compound	space group	functional	volume [Å³ per atom]
hexagonal Lu6PdIn2	P-62m	DFT-PBEsol	24.8